Calculated properties

crystal & symmetry & system & functional & remark & surface formation energy [J m-2] \\
\hline
Ir$_{3}$Co(11$\bar{2}$0) surface & R$\bar{3}$m & 6.7 Å thin film & r2SCAN & doubtful & 2.87 \\
ZrTiNbN$_{3}$(110) surface & I4mm & 4.4 Å thin film & PET-OMat-S (machine-learned potential) & - & 1.01 \\
Sc$_{4}$AsTe$_{4}$(010) surface & C2/m & 8.0 Å thin film & TM & doubtful: it includes the strain energy of another functional's geometry & 0.92 \\
Ag$_{4}$Al$_{3}$(11$\bar{2}$0) surface & R$\bar{3}$m & 7.2 Å thin film & LDA & - & 1.37 \\
SrLaGa$_{2}$(010) surface & P2$_{1}$/m & 6.5 Å thin film & MACE-MPA-0 (machine-learned potential) & - & 0.69 \\
TlFeS$_{2}$(100) surface & C2/m & 5.0 Å thin film & MACE-MPA-0 (machine-learned potential) & - & 0.10 \\
Co2Cu5 & R-3m & (11-20) surface, 6.2 Å film & LDA & doubtful: it includes the strain energy of another functional's geometry & 2.81 \\
Co2N & Pnnm & (100) surface, 10.6 Å film & MACE-MPA-0 (machine-learned potential) & - & 1.55 \\
La$_{6}$ZnBi$_{2}$(10$\bar{1}$0) surface & P$\bar{6}$2m & 22.4 Å thin film & r2SCAN & - & 0.77 \\
RuPt$_{2}$Ni$_{2}$Al$_{5}$(110) surface & P4mm & 4.2 Å thin film & r2SCAN & - & 1.70 \\
Ru$_{2}$PtNi(11$\bar{2}$0) surface & R3m & 6.7 Å thin film & r2SCAN & - & 2.56 \\
AuAg$_{5}$Zn$_{6}$(010) surface & Cmmm & 6.6 Å thin film & HSE06 & doubtful: it includes the strain energy of another functional's geometry & 0.90 \\
KIBr2 & R-3m & (11-20) surface, 7.9 Å film & HSE06 & - & 0.07 \\
Mn$_{3}$Cu$_{4}$Ge$_{2}$(10$\bar{1}$0) surface & P$\bar{6}$2m & 12.0 Å thin film & SevenNet-0 (machine-learned potential) & - & 1.01 \\
Sc$_{3}$CuZn$_{3}$Si$_{2}$(10$\bar{1}$0) surface & P$\bar{6}$2m & 22.1 Å thin film & HSE06 & doubtful: it includes the strain energy of another functional's geometry & 1.74 \\
ordered Bi$_{2}$Se$_{0.5}$Te$_{2.5}$(010) surface & C2/m & 6.5 Å thin film & LDA & doubtful: it includes the strain energy of another functional's geometry & 0.55 \\
CsK2Br3 & Immm & (010) surface, 13.7 Å film & PBEsol & - & 0.09 \\
Ga$_{2}$SeTe$_{2}$(010) surface & Cc & 14.0 Å thin film & PET-MAD-S 1.6 (machine-learned potential) & - & 0.50 \\
Pt2ZnSi2 & C2/m & (110) surface, 8.2 Å film & PET-OMat-S (machine-learned potential) & - & 1.18 \\
LaNi$_{4}$In$_{6}$(001) surface & I$\bar{4}$2m & 9.5 Å thin film & PET-OMat-S (machine-learned potential) & - & 1.05 \\
MgTi$_{2}$Mo(110) surface & P4/mmm & 11.4 Å thin film & optPBE-vdW & - & 1.81 \\
Ca$_{3}$Mg$_{4}$Y$_{2}$(10$\bar{1}$0) surface & P$\bar{3}$m1 & 9.5 Å thin film & HSE06 & doubtful: it includes the strain energy of another functional's geometry & 0.85 \\
Au$_{2}$SnSb$_{2}$(0001) surface & R$\bar{3}$m & 8.0 Å thin film & PBEsol & - & 0.75 \\
Ti$_{2}$Cu$_{3}$Al(010) surface & Cmmm & 6.3 Å thin film & PET-OMat-S (machine-learned potential) & - & 1.83 \\
Sc$_{5}$Co(110) surface & C2/m & 12.4 Å thin film & HSE06 & doubtful: it includes the strain energy of another functional's geometry & 1.54 \\
Zn$_{2}$Cr$_{3}$O$_{8}$(100) surface & C2/m & 4.7 Å thin film & r2SCAN & - & 0.72 \\
Np$_{2}$Rh$_{2}$In(100) surface & P4/mbm & 3.7 Å thin film & PET-OMat-S (machine-learned potential) & - & 1.28 \\
Mg3Y3PtPd2 & P-62m & (10-10) surface, 12.6 Å film & r2SCAN & - & 1.22 \\
LiFeO3 & Pnna & (100) surface, 4.8 Å film & PET-OMat-S (machine-learned potential) & not the ground state & 0.72 \\
Zr$_{2}$AlN(11$\bar{2}$0) surface & R$\bar{3}$m & 4.8 Å thin film & r2SCAN & - & 1.88 \\
RbCuTe$_{3}$(001) surface & C2/c & 11.5 Å thin film & PET-OMAD-S (machine-learned potential) & - & 0.22 \\
HfGa$_{2}$(100) surface & Cmmm & 5.9 Å thin film & r2SCAN & - & 1.66 \\